Simulation summary

* cubic spinel In2O4Zn: HSE06 (remark: or more) least vertical distance from the electrons' band to the next, near its edge, in HSE06 3 eV
* MgO4SnZn in Imma, #74: HSE06 (remark: or more) least vertical distance from the electrons' band to the next, near its edge, in HSE06 3 eV
* CdCu2O4Si in I-4, #82: HSE06 (remark: or more) least vertical distance from the electrons' band to the next, near its edge, in HSE06 3 eV
* BiInO4 in P2/c, #13, carriers: electrons: HSE06 (remark: or more) least vertical distance from the electrons' band to the next, near its edge, in HSE06 3 eV
* delafossite AgInO2 in R-3m: HSE06 (remark: or more) least vertical distance from the electrons' band to the next, near its edge, in HSE06 3 eV
* N2SrTh in R-3m, #166: HSE06 (remark: or more) least vertical distance from the electrons' band to the next, near its edge, in HSE06 3 eV
* spinel Ga2O4Zn in Fd-3m, #227: HSE06 (remark: or more) least vertical distance from the electrons' band to the next, near its edge, in HSE06 3 eV
* CdO3Zn2 in Cc, #9: HSE06 (remark: or more) least vertical distance from the electrons' band to the next, near its edge, in HSE06 3 eV
* ordered Mg0.75Zn0.25O in Pm-3m, #221: HSE06 (remark: or more) least vertical distance from the electrons' band to the next, near its edge, in HSE06 3 eV
* CaIn2O4 in Fd-3m: HSE06 (remark: or more) least vertical distance from the electrons' band to the next, near its edge, in HSE06 3 eV
* rock-salt CaO in Fm-3m, #225: HSE06 (remark: or more) least vertical distance from the electrons' band to the next, near its edge, in HSE06 3 eV
* AgAlCd2O4 in I-42m, #121: HSE06 (remark: or more) least vertical distance from the electrons' band to the next, near its edge, in HSE06 3 eV